DFT results

The (001) surface of WCo8 (space group I4/mmm) (5.2 Å film) was studied in r2SCAN, where its density of states N(E) averaged over approximately E_F ± 0.2 eV equals 0.785 states/eV per atom, its spin polarization ratio near the Fermi energy equals -21.84 % and its maximum site-projected spin moment equals 1.864 Bohr magnetons.
ScSeS (100) (space group #4) (11.0-Å-thick slab) was studied in r2SCAN (remark: doubtful: the cell's symmetry or starting geometry may have kept it from a lower structure), where its density of states N(E) averaged over approximately E_F ± 0.2 eV equals 0.067 states/eV per atom.
Within optB86b-vdW, Pt2Sn5 (space group #166) is found to have a density of states N(E) averaged over approximately E_F ± 0.2 eV of 0.387 states/eV per atom.
Within PBEsol, the (101) surface of MoPt (space group P4/mmm) (4.5 Å film) (remark: doubtful) is found to have a density of states N(E) averaged over approximately E_F ± 0.2 eV of 1.181 states/eV per atom.
Within HSE06, the (001) surface of Ni8Ga2Sb (space group C2/m) (16.4 Å film) is found to have a density of states N(E) averaged over approximately E_F ± 0.2 eV of 0.462 states/eV per atom.
ZrInSn (001) (space group #63) (8.3-Å-thick slab) was studied in LDA, where its density of states N(E) averaged over approximately E_F ± 0.2 eV equals 0.741 states/eV per atom.
Within PBEsol, Nb2BAs (11-20) (space group #194) (5.0-Å-thick slab) is found to have a density of states N(E) averaged over approximately E_F ± 0.2 eV of 0.469 states/eV per atom.
Within r2SCAN, AgCu9 (110) (space group #123) (7.3-Å-thick slab) is found to have a density of states N(E) averaged over approximately E_F ± 0.2 eV of 0.329 states/eV per atom.
Within PBEsol, indium bismuthide (space group #129) is found to have a density of states N(E) averaged over approximately E_F ± 0.2 eV of 0.291 states/eV per atom and a Fermi-surface average of v_F of 6.613 10⁵ m/s.
Within HLE17, Ti3PdAl2 (space group #65) is found to have a density of states N(E) averaged over approximately E_F ± 0.2 eV of 1.041 states/eV per atom.
Au2SnSb (space group #166) was studied in SCAN+rVV10, where its density of states N(E) averaged over approximately E_F ± 0.2 eV equals 0.456 states/eV per atom and its Fermi-surface average of v_F equals 10.48 10⁵ m/s.
Ti3Sb (111) (space group #221) (11.8-Å-thick slab) was studied in LDA, where its density of states N(E) averaged over approximately E_F ± 0.2 eV equals 1.386 states/eV per atom.